Q: What does PBEsol give for CaLa2Ag6 in No. 191?
A: The formation energy per atom is -0.25 eV atom⁻¹.

Q: What does HSE06 give for MgGa2GeN4 in Pmm2?
A: The calculated direct gap E_g,dir is 2.346 eV.

Q: What does PBEsol give for La2AgPb in Fm-3m?
A: The electronic DOS in a window of about ±0.2 eV centered on the Fermi energy is 1.045 states/eV per atom, the Fermi velocity averaged over the Fermi surface is 2.375 10⁵ m/s, the Hill-averaged shear modulus G_H is 14.21 GPa, the VRH-averaged elastic modulus E is 39.32 GPa, the second-order elastic constant C11 is 66.07 GPa and the second-order elastic constant C12 is 51.72 GPa.

Q: What does PBEsol give for RhPt5Al4 in No. 123?
A: The second-order elastic constant C44 is 87.69 GPa, the Poisson's ratio ν_H in the Hill approximation is 0.378, the polycrystalline longitudinal sound velocity is 4.618 km/s, the v_t (polycrystal) is 2.044 km/s and the Debye temperature (elastic) is 283.3 K.

Q: What does PET-OMAD-S (machine-learned potential) give for Pt2CuZn in No. 65?
A: The V/N is 13.6 Å^3/atom.

Q: What does r²SCAN+rVV10 give for Co4NiAl5 in No. 123?
A: The formation energy per atom is -0.55 eV atom⁻¹.

Task: estimate the PBEsol result for ordered IrNiGe0.5Si0.5 in No. 99.
Answer: incompressibility 248 GPa

Q: What does PBEsol give for La2Cu2AlInGa4 in Pmm2 (+1.5% biaxial strain in the (100) plane, other dimensions held)?
A: The electronic DOS in a window of about ±0.2 eV centered on the Fermi energy is 0.287 states/eV per atom, the ΔE vs. the undeformed cell is 5.400 meV per atom and the average in-plane stress (σ_xx + σ_yy)/2 (tensile > 0) is 2.884 GPa.

Task: estimate the r2SCAN result for Pb2MgSe3 in No. 71.
Answer: V/N 26.6 Å^3/atom

Q: What does EAM (force field) give for MgPt8 in No. 139?
A: The wavenumber of the lowest-lying optical phonon at the Brillouin zone centre (negative if imaginary) is 71.35 1/cm.

Task: estimate the PET-MAD-S 1.6 (machine-learned potential) result for Ba2In7Sn in No. 115.
Answer: V/N 30.4 Å^3/atom

Task: estimate the MACE-MPA-0 (machine-learned potential) result for ordered Cs0.5Rb1.5PtSb2 in No. 38.
Answer: formation energy per atom -0.47 eV atom⁻¹

Task: estimate the PET-OMat-S (machine-learned potential) result for EuAg2Ga2 in No. 139.
Answer: incompressibility 57 GPa

Task: estimate the OFR2 result for VNb7 in P4/mmm.
Answer: V/N 17.1 Å^3/atom

Task: estimate the optB88-vdW result for Fe6CN2 in P-31m.
Answer: calculated bandgap energy 0.00 eV

Task: estimate the LDA result for D03 trimanganese silicide (+1% uniaxial strain along [111], other dimensions held).
Answer: total magnetic moment per atom 0.35 μB/atom